Simulation summary

Calculations on ZrWTi<sub>2</sub>C<sub>4</sub> in R-3m, rhombohedral (-3% isotropic strain within the (0001) plane) with revPBE yield a calculated energy gap of 0.00 eV.

With PBEsol, we obtain for a 2D form of HfTaSe<sub>2</sub>Te<sub>2</sub> (uniaxial Δa/a<sub>0</sub> = +4% at fixed transverse dimensions, with a the shortest lattice vector) a calculated energy gap of 0.00 eV.

Calculations on ordered Ta<sub>0.125</sub>Nb<sub>0.875</sub>N in Fmm2, orthorhombic with PBEsol yield a calculated energy gap of 0.00 eV.

With vdW-DF-C09, we obtain for Pb<sub>2</sub>CuIn in P4/mmm, tetragonal (in the unit cell of Pt<sub>2</sub>CuIn) a calculated energy gap of 0.00 eV.

Calculations on ZrPtGe<sub>2</sub>Si<sub>2</sub> in C2, monoclinic with PBEsol yield a calculated energy gap of 0.00 eV.

With GFN1-xTB (tight binding), we obtain for Ge<sub>2</sub>Si in Imm2, orthorhombic a calculated energy gap of 0.30 eV.

Calculations on VAu4 in I4/m (-2.4% biaxial strain in the (110) plane) with PBE yield a calculated energy gap of 0.00 eV.

Calculations on Ni2GeSi in Pmc21 (-1.2% uniaxial strain along [100]) with RPBE yield a calculated energy gap of 0.00 eV.